Pd4RuTi3 (space group P4/mmm), neutral O interstitial, pure-element reservoirs, 32-atom supercell by SOGGA (remark: doubtful: it includes the strain energy of another functional's geometry) -> defect formation enthalpy ΔHf -2.26 eV
CuThKS3 (space group Cmcm), neutral vacant S site (5-fold site), pure-element reservoirs, 36-atom supercell by PBEsol -> defect formation enthalpy ΔHf 4.11 eV
InGa3Al2P6 (space group C222), neutral Al-on-Ga antisite (site 1 of 2), 24-atom cell, from the pure elements by PBEsol -> defect formation enthalpy ΔHf -0.36 eV
Sr2IrPt3Ga4 (space group P-4m2), neutral Ga-on-Pt antisite (4-fold site), 30-atom cell, from the pure elements by r2SCAN -> defect formation enthalpy ΔHf 1.66 eV
CoK5SeO2 (space group P4/mmm), neutral vacant Se site, pure-element reservoirs, 36-atom supercell by r²SCAN+rVV10 -> defect formation enthalpy ΔHf 4.62 eV
Ta2W2S7Te (space group P1), neutral W vacancy (6-fold site), 24-atom cell, from the pure elements by rVV10 (remark: doubtful: it relaxed to a cell whose proportions differ from the given one's by over 8%) -> defect formation enthalpy ΔHf 4.14 eV
In4N2PAs (space group P3m1), neutral N on the P site, pure-element reservoirs, 32-atom supercell by HSE06 (remark: doubtful: it includes the strain energy of another functional's geometry) -> defect formation enthalpy ΔHf 0.81 eV
Hf2Pd2Cu2InGa (space group P-4m2), neutral Ga vacancy, 32-atom cell, from the pure elements by r2SCAN -> defect formation enthalpy ΔHf 2.78 eV
Mo3V2 (space group R-3m), neutral vacant Mo site (next to 2 Mo and 6 V), 35-atom cell, Mo-rich growth conditions by PBEsol -> defect formation enthalpy ΔHf 4.04 eV
Zr6IrTe2 (space group P31m), neutral Ir-on-Te antisite, 27-atom cell, from the pure elements by r2SCAN -> defect formation enthalpy ΔHf 0.99 eV
Zn3Mg4 (space group P6/mmm), neutral vacant Zn site, 42-atom cell, Zn-rich growth conditions by r2SCAN -> defect formation enthalpy ΔHf 0.85 eV
InSr3O (space group Pm-3m), neutral vacant O site, pure-element reservoirs, 40-atom supercell by PBEsol -> defect formation enthalpy ΔHf 6.05 eV
Sn2Ge3SiN8 (space group Imm2), neutral vacant N site (next to 2 Ge and 2 Sn), pure-element reservoirs, 28-atom supercell by rVV10 (remark: doubtful: it includes the strain energy of another functional's geometry) -> defect formation enthalpy ΔHf 1.18 eV
Ga3In3P2As4 (space group P1), neutral vacant As site (site 4 of 4), pure-element reservoirs, 24-atom supercell by PBEsol -> defect formation enthalpy ΔHf 2.25 eV
BaFeS2O8 (space group P-3), neutral O vacancy (3-fold site), 36-atom cell, from the pure elements by r2SCAN -> defect formation enthalpy ΔHf 2.76 eV
Al3In5As6Sb2 (space group P1), neutral Sb on the In site (site 5 of 5), pure-element reservoirs, 32-atom supercell by HSE06 (remark: doubtful: it includes the strain energy of another functional's geometry) -> defect formation enthalpy ΔHf 2.16 eV
La8SiBi5 (space group I-4), neutral vacant Bi site (site 1 of 2), pure-element reservoirs, 28-atom supercell by r²SCAN+D3(BJ)-ATM (remark: doubtful: it includes the strain energy of another functional's geometry) -> defect formation enthalpy ΔHf 3.72 eV
potassium tantalum oxide (space group Cmmm), neutral vacant O site (site 2 of 3), pure-element reservoirs, 40-atom supercell by r2SCAN -> defect formation enthalpy ΔHf 6.50 eV
Ni2PdGe2Si (space group P4mm), neutral vacant Ge site (next to 4 Ni, 4 Pd and 1 Si), pure-element reservoirs, 24-atom supercell by LDA (remark: doubtful: it includes the strain energy of another functional's geometry) -> defect formation enthalpy ΔHf 0.48 eV
SnAlAgTe4 (space group I-4), neutral Ag on the Al site, pure-element reservoirs, 35-atom supercell by SevenNet-0 (machine-learned potential) -> defect formation enthalpy ΔHf 1.48 eV
In5AlAs6 (space group R3), neutral Al-on-In antisite (site 1 of 3), 24-atom cell, from the pure elements by r2SCAN -> defect formation enthalpy ΔHf -0.44 eV
GaInPSb (space group I2_12_12_1), neutral Ga on the Sb site, pure-element reservoirs, 32-atom supercell by r2SCAN -> defect formation enthalpy ΔHf 1.57 eV
AlGaAu2Y (space group P4/nmm), neutral vacant Au site (4-fold site), pure-element reservoirs, 30-atom supercell by r²SCAN+SOC (remark: doubtful: it includes the strain energy of another functional's geometry) -> defect formation enthalpy ΔHf 1.24 eV
Ga5RhZr3 (space group P31m), neutral vacant Zr site, pure-element reservoirs, 27-atom supercell by HSE06 (remark: doubtful: it includes the strain energy of another functional's geometry) -> defect formation enthalpy ΔHf 2.67 eV
Pd4CuAl3 (space group P4/mmm), neutral Pd vacancy (8-fold site), 32-atom cell, from the pure elements by PBEsol -> defect formation enthalpy ΔHf 1.82 eV
V5TiSb2 (space group P-4m2), neutral vanadium on the Ti site, pure-element reservoirs, 32-atom supercell by PBEsol -> defect formation enthalpy ΔHf 0.09 eV
cobalt cyanamide (space group P6_3/mmc), neutral vacant N site, pure-element reservoirs, 32-atom supercell by PBEsol -> defect formation enthalpy ΔHf 1.27 eV
GaIn7AsSb7 (space group Cm), neutral vacant Sb site (site 6 of 7), pure-element reservoirs, 48-atom supercell by optPBE-vdW (remark: doubtful: it includes the strain energy of another functional's geometry) -> defect formation enthalpy ΔHf 1.56 eV
ZnPdMgBa (space group R3m), neutral Mg on the Pd site, pure-element reservoirs, 32-atom supercell by MACE-MPA-0 (machine-learned potential) -> defect formation enthalpy ΔHf 1.72 eV
Zn2Au2Mg3 (space group Cmmm), neutral vacant Au site, pure-element reservoirs, 28-atom supercell by rev-vdW-DF2 (remark: doubtful: it includes the strain energy of another functional's geometry) -> defect formation enthalpy ΔHf 1.39 eV
RbKAuP (space group Amm2), neutral Au vacancy, 32-atom cell, from the pure elements by MACE-MPA-0 (machine-learned potential) (remark: doubtful: it relaxed to a cell whose proportions differ from the given one's by over 8%) -> defect formation enthalpy ΔHf 1.66 eV
VCr4Al (space group F-43m), neutral V-on-Cr antisite, 24-atom cell, from the pure elements by r2SCAN -> defect formation enthalpy ΔHf -0.21 eV